Computed values

Formula; Case; Theory; Remark; Result
clean Si(100)-p(2×2) with buckled dimers; one impact of a neutral 75 eV Ar atom, normal incidence, aimed 0.1 Å from the topmost Si atom, impact parameters 0.10 Å to top-layer Si and 1.82 Å to Si lying 1.4 Å below the top, slab temperature 0 K, depth measured from the topmost host atom (negative above it); r²SCAN molecular dynamics; one trajectory, not a mean; "kinetic energy of the substrate at t = 0.7 fs 0.00 eV; kinetic energy of the substrate at t = 4.1 fs 0.00 eV; kinetic energy of the substrate at t = 7.5 fs 0.01 eV; kinetic energy of the substrate at t = 11 fs 0.11 eV; kinetic energy of the substrate at t = 14.7 fs 5.50 eV; kinetic energy of the substrate at t = 16.4 fs 24.39 eV"
clean W(110); one impact of a neutral 25 eV Ar atom, normal incidence, aimed 0.1 Å from the topmost W atom, impact parameters 0.10 Å to top-layer W and 1.48 Å to W lying 2.1 Å below the top, slab temperature 0 K, depth measured from the topmost host atom (negative above it); r²SCAN molecular dynamics; one trajectory, not a mean; "kinetic energy of the substrate at t = 1.2 fs 0.00 eV; kinetic energy of the substrate at t = 7.1 fs 0.00 eV; kinetic energy of the substrate at t = 13 fs 0.00 eV; kinetic energy of the substrate at t = 19 fs 0.00 eV; kinetic energy of the substrate at t = 25.3 fs 0.22 eV; kinetic energy of the substrate at t = 29.6 fs 3.19 eV"
clean Pt(111); one impact of a neutral 6.8 eV Xe atom, 30° off normal, 0 K slab, initial line of flight 2.00 and 1.15 Å from two Pt atoms of the top layer, depth z positive into the slab from the outermost host atom; r²SCAN molecular dynamics; one trajectory, not a mean; "kinetic energy of the substrate at t = 160.7 fs 1.80 eV; kinetic energy of the substrate at t = 190.7 fs 1.56 eV; kinetic energy of the substrate at t = 220.7 fs 1.15 eV; kinetic energy of the substrate at t = 280.7 fs 1.27 eV; kinetic energy of the substrate at t = 310.7 fs 1.58 eV; kinetic energy of the substrate at t = 352.7 fs 1.94 eV"